orthorhombic Zn2GaSbSe2 in Imm2 / r2SCAN / net spin moment 0.00 μB/atom
trigonal AgSnSbSe3 in P3m1 / r2SCAN+rVV10 / net spin moment 0.00 μB/atom
monoclinic TlV3O9 in C2/m / r2SCAN+rVV10 / net spin moment 0.00 μB/atom
LiTaO2 in R3m / HSE06 / net spin moment 0.00 μB/atom
CaMoO3 in Pnma / r2SCAN+U / net spin moment 0.00 μB/atom
Lu3YC3 in R3c / r2SCAN / net spin moment 0.00 μB/atom
orthorhombic B3N3H2 in Pmmn / r2SCAN+rVV10 / net spin moment 0.00 μB/atom
tetragonal NaZnAs in P4/nmm / HSE06 / net spin moment 0.00 μB/atom
monoclinic BaTaNbO6 in P2/m / r2SCANh / net spin moment 0.00 μB/atom
cubic ScNiAs in F-43m / r2SCAN / net spin moment 0.00 μB/atom
monoclinic Sc2Ti4O11 in C2/c / r2SCAN / net spin moment 0.00 μB/atom
Na2YScSe4 in R-3m / r2SCAN / net spin moment 0.00 μB/atom